Simulation summary

- IrLa4O7 (20-1) surface (C2/m): r2SCAN work function 3.45 eV
- Sc3RuC4 (Immm), (001) surface: r2SCAN work function 2.16 eV
- MoIrSi (Pnma), (112) surface: r2SCAN work function 4.78 eV
- cementite (Fe3C) (Pnma), (021) surface: r2SCAN work function 4.49 eV
- C40 TaSi2 (22-43) surface: r2SCAN work function 4.47 eV; vs lab value: TaSi2 (P6222): work function = 4.71 eV (298 K)
- Ga2Ti7O6 (C2/m), (111) surface: r2SCAN work function 3.66 eV
- VHoB4 (010) surface (Pbam): r2SCAN work function 4.28 eV
- B2 CoFe (210) surface (Pm-3m): r2SCAN work function 4.34 eV
- Cu8Ga (I4/mmm), (301) surface: r2SCAN work function 4.87 eV
- In7K2 (21-30) surface (P-3m1): r2SCAN work function 3.34 eV
- C14 Laves phase Tc2Sc (11-20) surface: r2SCAN work function 4.10 eV
- HfPt2Si (201) surface (Pnma): r2SCAN work function 4.54 eV
- NiAuSn (Pnma), (010) surface, no spin: r2SCAN work function 4.61 eV
- Zr5Sn3Si (P63/mcm), (0001) surface: r2SCAN work function 3.46 eV
- Ti4ScN5 (105) surface (Immm): r2SCAN work function 2.51 eV
- TiV5 (P-1), (120) surface: PBEsol work function 4.59 eV
- Ni4Mn (121) surface (I4/m): r2SCAN work function 4.75 eV
- GaNi3Mn (100) surface (Immm): r2SCAN work function 4.44 eV
- Mn4Sc3Ge4 (015) surface (Immm): r2SCAN work function 3.88 eV
- Sr3CrN3 (P63/m), (10-11) surface, no spin: r2SCAN work function 2.52 eV
- Sc3AsTe3 (001) surface (P21/m): r²SCAN+rVV10 work function 5.05 eV
- NiFe3Si (110) surface (P213): r2SCAN work function 4.58 eV
- Pt8Ti (110) surface (I4/mmm): r2SCAN work function 5.39 eV
- Ta6AlSb (Pm-3), (221) surface: PBEsol work function 3.97 eV